Simulation summary

LAK gives GaAl (C2/m) a Fermi-surface average of v_F of 13.60 10⁵ m/s.

PBEsol gives AuCu3-type MgPd3 (remark: doubtful) a Fermi-surface average of v_F of 3.575 10⁵ m/s.

PBEsol gives InSbPAs (#25) (-0.75% equibiaxial strain in (010)) (remark: doubtful) a Fermi-surface average of v_F of 6.529 10⁵ m/s.

PBE predicts that ordered Si0.5Ge0.5 (#194) has a Fermi-surface average of v_F of 11.74 10⁵ m/s.

PBEsol predicts that L12 Pt3Ni (#221) (remark: doubtful) has a Fermi-surface average of v_F of 2.953 10⁵ m/s.

PBE gives AgNiAl2 (#187) a Fermi-surface average of v_F of 7.149 10⁵ m/s, a Drude plasma energy ħω_p averaged over directions of 6.247 eV, a Drude ħω_p (ab-plane component) of 5.625 eV, a c-axis Drude plasma frequency of 7.335 eV, an orientation-averaged ρλ product of 10.32 10⁻¹⁶ Ω m² and a basal-plane resistivity scaling figure of merit (ρ_0λ) of 10.57 10⁻¹⁶ Ω m².

WC predicts that TaN (#194) (cell parameters taken from MoN) (remark: doubtful) has a Fermi-surface average of v_F of 4.930 10⁵ m/s.

rSCAN predicts that ZrN (#194) (+1.5% [11-20] uniaxial strain) (remark: doubtful) has a Fermi-surface average of v_F of 4.623 10⁵ m/s.

r2SCAN+rVV10 predicts that ordered Nb0.5Ta0.5Co (#123) has a Fermi-surface average of v_F of 4.904 10⁵ m/s and a maximum site-projected spin moment of 1.672 Bohr magnetons.

LDA gives W2MnFe (#123) (remark: doubtful) a Fermi-surface average of v_F of 2.418 10⁵ m/s.

PBEsol gives BiAlPAs (Pmm2) (at 0.5 GPa) a Fermi-surface average of v_F of 5.558 10⁵ m/s.

r²SCAN gives CuBiSe2 (#156) (remark: doubtful) a Fermi-surface average of v_F of 3.735 10⁵ m/s.